Computed values

- gaseous NbF5(NCMe)⁺, doublet, rearranged, cation of: (acetonitrile)pentafluoroniobium: ωB97X-D3(BJ) zero-point energy 1.606 eV
- gaseous LaCl3(py)⁺, doublet, cation of: trichloro(pyridine)lanthanum: ωB97X-D3(BJ) zero-point energy 2.564 eV
- gaseous PdMe2(PMe3), name: dimethyl(trimethylphosphine)palladium: ωB97X-D3(BJ) zero-point energy 5.102 eV
- gaseous AsH(NEtMe)2⁺, doublet, cation of: bis(ethylmethylamino)arsine: ωB97X-D3(BJ) zero-point energy 6.291 eV
- gaseous Sc(NH2)(OiPr)2, name: amidodiisopropoxoscandium: ωB97X-D3(BJ) zero-point energy 6.025 eV
- gaseous Co(OAc)3, name: tris(acetato)cobalt: ωB97X-D3(BJ) zero-point energy 4.309 eV